BL Nb2PtS6 by r2SCAN+rVV10 -> perpendicular interlayer spring constant per unit area (k⊥) 66.4 GPa/nm, interlayer shear stiffness 26.2 GPa/nm, interlayer gap between outermost atomic planes 2.259 Å
bilayer Ni2PTe2 by r2SCAN+rVV10 -> perpendicular interlayer spring constant per unit area (k⊥) 46.9 GPa/nm, interlayer shear stiffness 4.3 GPa/nm, interlayer gap between outermost atomic planes 3.556 Å
BL NbRuTe4 by r2SCAN+rVV10 -> perpendicular interlayer spring constant per unit area (k⊥) 52.0 GPa/nm, interlayer shear stiffness 23.2 GPa/nm, interlayer gap between outermost atomic planes 2.630 Å
bilayer MgCl2 (space group 164) by r2SCAN+rVV10 (remark: this method failed a lab check: normal stiffness) -> perpendicular interlayer spring constant per unit area (k⊥) 40.9 GPa/nm
BL Pd3Pb2Te2 by r2SCAN+rVV10 (remark: this method failed a lab check: normal stiffness) -> perpendicular interlayer spring constant per unit area (k⊥) 79.7 GPa/nm
BL Nb2Se by r2SCAN+rVV10 -> perpendicular interlayer spring constant per unit area (k⊥) 75.9 GPa/nm, interlayer shear stiffness 31.9 GPa/nm, interlayer gap between outermost atomic planes 2.772 Å
bilayer Pd5AlI2 by r2SCAN+rVV10 (remark: this method failed a lab check: normal stiffness) -> perpendicular interlayer spring constant per unit area (k⊥) 47.8 GPa/nm
BL Cu3Te2O6Br2 by r2SCAN+rVV10 (remark: this method failed a lab check: normal stiffness) -> perpendicular interlayer spring constant per unit area (k⊥) 41.4 GPa/nm